Calculations on the N interstitial (Nᵢ) in c-boron monophosphide with DD-RSH-CAM (remark: a lower state may be missing; this method missed its lab check) yield a highest stable charge of 1 e and a lowest stable charge of -1 e.
Calculations on the B interstitial (Bᵢ) in polar orthorhombic zirconium oxide with HSE (remark: a lower state may be missing; this method missed its lab check) yield a highest stable charge of 3 e and a lowest stable charge of -1 e.
With r²SCAN with HSE06 band edges, we obtain for a W-for-Ga substitution (WGa) in gallium(III) arsenide a highest stable charge of 1 e and a lowest stable charge of -1 e.
With r²SCAN with HSE06 band edges, we obtain for the Mg interstitial (Mgᵢ) in hafnium zirconate (P1̄) (an ordered alloy) (remark: the carriers may be the host's own; a lower state may be missing; a further charge may be stable) a highest stable charge of 2 e and a lowest stable charge of 1 e.
With r²SCAN with HSE06 band edges, we obtain for interstitial Cr in ceria (CeO2) (Fm-3m) (remark: a lower state may be missing; a charge may not be stable; a further charge may be stable) a highest stable charge of 6 e.
Calculations on a Co-for-Ga substitution (CoGa) in gallium(III) nitride with HSE (remark: a charge may not be stable; this method missed its lab check) yield a highest stable charge of 1 e.
With r²SCAN with HSE06 band edges, we obtain for O on Ge's site in diamond-cubic Ge (Fd-3m) (remark: a further charge may be stable; this method missed its lab check) a highest stable charge of 0.00 e.
With r²SCAN with HSE06 band edges, we obtain for the Ni interstitial (Niᵢ) in diamond (carbon) (remark: a lower state may be missing; a further charge may be stable) a highest stable charge of 1 e and a lowest stable charge of 0.00 e.
With DD-RSH-CAM, we obtain for an In-for-Ge substitution (InGe) in zinc-blende GeSi (F4̄3m) (remark: a further charge may be stable; this method missed its lab check) a highest stable charge of 0.00 e and a lowest stable charge of -1 e.
With DD-RSH-CAM, we obtain for the H interstitial (Hᵢ) in cristobalite-like germanium(IV) selenide (I4̄2d) (remark: not checked against measurements) a highest stable charge of 1 e and a lowest stable charge of -1 e.
With r²SCAN with HSE06 band edges, we obtain for an In-for-Pb substitution (InPb) in tetragonal lead titanium oxide (P4mm) (remark: a further charge may be stable; this method missed its lab check) a highest stable charge of 1 e and a lowest stable charge of -1 e.
Calculations on the Al interstitial (Alᵢ) in trigonal tellurium with r²SCAN+rVV10 with HSE06 band edges (remark: a charge may not be stable; a lower state may be missing; a further charge may be stable; this method missed its lab check) yield a highest stable charge of 3 e.
With HSE, we obtain for interstitial C in α-As2Te3 (C2/m) (remark: a further charge may be stable; a charge may not be stable; a lower state may be missing; this method missed its lab check) a highest stable charge of 4 e.
Calculations on H on O's site in wurtzite BeO (P63mc) with r²SCAN with HSE06 band edges (remark: the carriers may be the host's own; a further charge may be stable; this method missed its lab check) yield a highest stable charge of 1 e and a lowest stable charge of -1 e.
Calculations on a P-for-W substitution (PW) in 2H-tungsten(IV) selenide with r²SCAN+rVV10 with HSE06 band edges (remark: a further charge may be stable; this method missed its lab check) yield a highest stable charge of 0.00 e and a lowest stable charge of -1 e.
Calculations on H on P's site in In4AsP3 (P-43m) (an ordered alloy) with DD-RSH-CAM yield a highest stable charge of 2 e and a lowest stable charge of 0.00 e.
With DD-RSH-CAM, we obtain for the Ni interstitial (Niᵢ) in aluminium arsenide (remark: a lower state may be missing; a further charge may be stable; this method missed its lab check) a highest stable charge of 2 e and a lowest stable charge of 0.00 e.
Calculations on Sc on Mo's site in free-standing monolayer 2H-MoSe2 with HSE yield a highest stable charge of 0.00 e and a lowest stable charge of -2 e.
With DD-RSH-CAM, we obtain for a Na-for-Mg substitution (NaMg) in normal spinel magnesium aluminum oxide (remark: a lower state may be missing; the carriers may be the host's own; a charge may not be stable; a further charge may be stable; this method missed its lab check) a highest stable charge of 1 e.
With DD-RSH-CAM, we obtain for a Br-for-N substitution (BrN) in α-trisilicon tetranitride (on the 6c site with 3 Si neighbours at a mean 1.73 Å) (remark: a further charge may be stable) a highest stable charge of 2 e.
Calculations on the W interstitial (Wᵢ) in gallium(III) antimonide with HSE (remark: a lower state may be missing; a charge may not be stable; a further charge may be stable; this method missed its lab check) yield a highest stable charge of 2 e.
Calculations on Mo on Hf's site in HfSiO4 (I41/amd) with HSE (remark: a further charge may be stable) yield a highest stable charge of 2 e.
Calculations on interstitial Ru in CuAu-ordered GaAlAs2 (P-4m2) (an ordered alloy) with HSE (remark: a lower state may be missing; this method missed its lab check) yield a highest stable charge of 2 e and a lowest stable charge of 0.00 e.
With HSE, we obtain for free-standing 1T-SnS₂ monolayer with P at the S site a highest stable charge of 1 e and a lowest stable charge of -1 e.